Within r2SCAN, the Zr (10-11) surface in P6₃/mmc (17.3 Å slab, relaxed in the 1×1 cell, cut between atomic planes 2.06 Å apart, for the outermost Zr atom) (remark: r2SCAN probably overstates the clean faces' magnetism) is found to have a z − z_bulk (z along the outward surface normal) of -0.10 Å, a lateral displacement relative to the bulk-terminated position of 0.07 Å, a nearest-neighbor Zr-Zr distance of 3.102 Å and a magnetic moment on the atom of 0.20 μB.

The open ledge along [11-2] on the (111) surface terminated by the Ti layer of TiN in Fm-3m (unreconstructed, one layer high, from the vicinal (375) surface with terraces 7.4 Å wide, lowest-energy edge termination in PBEsol at midway chemical potentials, whose least coordinated atom is Ti with 3 neighbours, with 1 more N atom per period than the crystal and its terraces would have, for the N atom with 5 neighbours within 2.53 Å) was studied in PBEsol, where its outward displacement from the bulk position normal to the vicinal surface equals 0.06 Å and its average bond length change relative to bulk equals -2.0 %.

Within r2SCAN, the VC (100) surface in Fm-3m (16.6 Å slab, relaxed in the 1×1 cell, cut between atomic planes 2.07 Å apart, with V and C outermost on both sides, for the V atom 2.17 Å below the outermost atom) is found to have a z − z_bulk (z along the outward surface normal) of -0.06 Å, a lateral displacement relative to the bulk-terminated position of 0.00 Å, a net Bader charge of 1.57 e and a shortest V-C interatomic distance of 2.024 Å.

Within r2SCAN, the SiO₂ (101) surface in P4₁2₁2 (α-cristobalite structure, 16.1 Å slab, relaxed in the 1×1 cell, cut between atomic planes 0.43 Å apart, with O outermost on both sides, for the O atom 0.82 Å below the outermost atom) (remark: may depend on the slab's thickness; the slab may have begun to change phase, so it may depend on the thickness; the clean faces are a reconstruction, which may need heat to form) is found to have a z − z_bulk (z along the outward surface normal) of -0.16 Å, a lateral displacement relative to the bulk-terminated position of 1.13 Å, a net Bader charge of -1.62 e and a shortest O-Si interatomic distance of 1.621 Å.

the AlN (10-11) surface in P6₃mc (wurtzite structure, 18.9 Å slab, relaxed in the 1×1 cell, cut between atomic planes 0.39 Å apart, with Al outermost on both sides, on one of the slab's two faces, for the outermost Al atom) was studied in r2SCAN (remark: may depend on the slab's thickness), where its surface-normal shift from the bulk lattice site (positive toward the vacuum, lower of 2 different values) equals -0.34 Å, its outward shift from the ideal bulk position, largest of its 2 distinct values equals -0.28 Å, its lateral shift from the ideal bulk position, minimum of 2 distinct values equals 0.05 Å, its displacement parallel to the surface from the bulk site, higher of its 2 distinct values equals 1.01 Å, its QTAIM charge (lower of the 2 different values it takes) equals 1.92 e and its Bader partial charge Q_B (max. of 2 distinct values) equals 2.33 e.

Within r2SCAN, the BeO (0001) surface in P6₃mc (wurtzite structure, 21.9 Å slab, relaxed in the 1×1 cell, cut between atomic planes 1.65 Å apart, with Be outermost on one side and O on the other, on the side cut with Be outermost, for the Be atom 2.20 Å below the outermost atom) (remark: may depend on the slab's thickness) is found to have a z − z_bulk (z along the outward surface normal) of 0.00 Å, a lateral displacement relative to the bulk-terminated position of 0.00 Å, a net Bader charge of 1.73 e, a shortest Be-O interatomic distance of 1.628 Å and a magnetic moment on the atom of 0.00 μB.

Within r2SCAN, the (0001) surface of HfB2 in P6/mmm (AlB2-type structure, 17.4 Å slab, relaxed in the 1×1 cell, cut between atomic planes 1.74 Å apart, with B outermost on one side and Hf on the other, on the side cut with B outermost, for the Hf atom 1.62 Å below the outermost atom) (remark: r2SCAN probably overstates the clean faces' magnetism) is found to have a z − z_bulk (z along the outward surface normal) of 0.04 Å, a lateral displacement relative to the bulk-terminated position of 0.00 Å, a net Bader charge of 1.72 e, a shortest Hf-B interatomic distance of 2.427 Å and a magnetic moment on the atom of 0.00 μB.

The (211) surface of FeAl in Pm-3m (16.2 Å slab, relaxed in the 1×1 cell, a cut that shares one atomic plane's atoms between the two sides, with Al outermost on one side and Fe on the other, on the side cut with Al outermost, for the Fe atom 2.14 Å below the outermost atom) was studied in r2SCAN (remark: a lower, probably false magnetic state was set aside), where its z − z_bulk (z along the outward surface normal) equals 0.13 Å, its lateral displacement relative to the bulk-terminated position equals 0.14 Å, its net Bader charge equals -1.50 e and its nearest-neighbor Fe-Fe distance equals 2.393 Å.

Within PBEsol, the step along [1-10] on the (110) surface of MoSi2 (C11b structure, unreconstructed, one layer high, from the vicinal (3 3 -2) surface with terraces 11.7 Å wide, second lowest-energy edge termination in PBEsol at midway chemical potentials, whose least coordinated atom is Si with 5 neighbours, stoichiometric, mean over the Si atoms with 9 neighbours within 3.13 Å) is found to have an outward displacement from the bulk position normal to the vicinal surface of 0.09 Å and an average bond length change relative to bulk of 0.8 %.

Within PBEsol, a kink in a ledge lying along [1-11] on the (110) surface plane of Ta in Im-3m (unreconstructed, from the vicinal (13 11 -4) surface with kinks 9.5 Å apart and terraces 9.6 Å wide, mean over the Ta atoms with 12 neighbours within 3.41 Å) is found to have an outward displacement from the bulk position normal to the vicinal surface of 0.06 Å, an average bond length change relative to bulk of -0.3 % and a centre of gravity of the occupied d states referenced to the Fermi energy of -1.67 eV.

Within r2SCAN, the ZrSi₂ (100) surface in Cmcm (C49 structure, axes c < a < b, 16.6 Å slab, relaxed in the 1×1 cell, a cut that shares one atomic plane's atoms between the two sides, with 1 Zr and 1 Si per cell outermost on one side and 1 Zr and 3 Si per cell on the other, on the side cut with 1 Zr and 3 Si per cell outermost, for the outermost Si atom) (remark: r2SCAN probably overstates the clean faces' magnetism) is found to have a z − z_bulk (z along the outward surface normal) of 0.28 Å, a lateral displacement relative to the bulk-terminated position of 0.33 Å, a net Bader charge of -0.59 e, a nearest-neighbor Si-Si distance of 2.306 Å and a magnetic moment on the atom of 0.00 μB.

The step along [01-1] (that of faces tilted towards (111)) on the (211) surface of W in Im-3m (unreconstructed, one layer high, from the vicinal (533) surface with terraces 14.6 Å wide, for the W atom with 13 neighbours within 3.28 Å) was studied in PBEsol, where its outward displacement from the bulk position normal to the vicinal surface equals 0.13 Å, its average bond length change relative to bulk equals -0.5 % and its centre of gravity of the occupied d states referenced to the Fermi energy equals -2.81 eV.

Within r2SCAN, the CoSi (100) surface in P2₁3 (B20 structure, 17.5 Å slab, relaxed in the 1×1 cell, cut between atomic planes 1.28 Å apart, with Co and Si outermost on both sides, for the outermost Si atom) (remark: r2SCAN probably overstates the clean faces' magnetism) is found to have a z − z_bulk (z along the outward surface normal) of -0.01 Å, a lateral displacement relative to the bulk-terminated position of 0.12 Å, a net Bader charge of 0.29 e, a shortest Si-Co interatomic distance of 2.329 Å and a magnetic moment on the atom of 0.03 μB.

The (110) surface of HfSi2 in Cmcm (C49 structure, axes c < a < b, 17.7 Å slab, relaxed in the 1×1 cell, cut between atomic planes 0.70 Å apart, with Si outermost on both sides, on one of the slab's two faces, for the Si atom 1.61 Å below the outermost atom) was studied in r2SCAN (remark: r2SCAN probably overstates the clean faces' magnetism; may depend on the slab's thickness; the slab may have begun to change phase, so it may depend on the thickness), where its z − z_bulk (z along the outward surface normal) equals 0.08 Å, its lateral displacement relative to the bulk-terminated position equals 0.01 Å, its net Bader charge equals -0.60 e, its nearest-neighbor Si-Si distance equals 2.464 Å and its magnetic moment on the atom equals 0.00 μB.

Within r2SCAN, the Cu₃Au (100) surface in Pm-3m (L12 structure, 18.7 Å slab, relaxed in the 1×1 cell, cut between atomic planes 1.87 Å apart, with Cu outermost on one side and Cu and Au on the other, on the side cut with Cu and Au outermost, for the outermost Au atom) is found to have a z − z_bulk (z along the outward surface normal) of 0.00 Å, a lateral displacement relative to the bulk-terminated position of 0.00 Å, a net Bader charge of -0.46 e and a shortest Au-Cu interatomic distance of 2.637 Å.

A kink in the step along [011] on the (100) surface of Co in Fm-3m (unreconstructed, from the vicinal (11 -2 1) surface with kinks 7.3 Å apart and terraces 9.0 Å wide, for the Co atom with 11 neighbours within 2.94 Å) was studied in PBEsol, where its outward displacement from the bulk position normal to the vicinal surface equals 0.03 Å, its average bond length change relative to bulk equals -0.6 %, its centre of gravity of the occupied d states referenced to the Fermi energy equals -2.30 eV and its magnetic moment on the atom equals 1.65 μB.